Computed values

crystal & space group & system & functional & result \\
\hline
HgBe$_{5}$I$_{12}$ & C2, monoclinic & temperature: 300 & HSE06 & c-axis lattice thermal conductivity at 300 K from the Boltzmann transport equation with HSE06 0.26 W/mK \\
LaCeCuO$_{4}$ & P3m1, trigonal & temperature: 300, grain: 50 & HSE06 & c-axis lattice thermal conductivity at 300 K from the Boltzmann transport equation with HSE06 5.10 W/mK; fraction of bulk lattice thermal conductivity retained at a grain size of 50 nm at 300 K (HSE06) 54 % \\
Mg$_{2}$SnSe$_{4}$ & Cmmm, orthorhombic & temperature: 300 & HSE06 & c-axis lattice thermal conductivity at 300 K from the Boltzmann transport equation with HSE06 4.21 W/mK \\
delafossite CuRhO$_{2}$ & R$\bar{3}$m, rhombohedral & temperature: 300 & HSE06 & c-axis lattice thermal conductivity at 300 K from the Boltzmann transport equation with HSE06 100.44 W/mK; κ$_{L}$ enhancement of the isotopically pure crystal over natural abundance at 300 K in HSE06 3.7 % \\